| Compound | Space group | Case | Functional | Remark | Result |
|---|---|---|---|---|---|
| CdHgMgS3 | Cm, monoclinic | V_{Hg}^0 (site 2 of 2), 24 atoms per supercell | PBEsol+SOC | doubtful: the moment doesn't fit the electron count, so bands are partly filled on this k-mesh | net spin moment of the cell 1.48 μB; largest spin moment on one atom 0.265 μB; largest orbital moment on one atom, in size 0.010 μB |
| Gd2S5Sn | Pbam, orthorhombic | Hf_{Gd}, 1 of 8 replaced | DFT (PBEsol) | doubtful | net spin moment of the cell 48.73 μB; largest spin moment on one atom 6.918 μB |
| Ca2O4Sn | Pbam, orthorhombic | Rh_{Ca}, 1 of 8 replaced | DFT (PBEsol) | - | net spin moment of the cell 3 μB; largest spin moment on one atom 2.085 μB |
| Na3VF6 | P21/c | Hf substituting for V, 1 in 4 | DFT (PBEsol) | - | net spin moment of the cell 7 μB; largest spin moment on one atom 1.869 μB |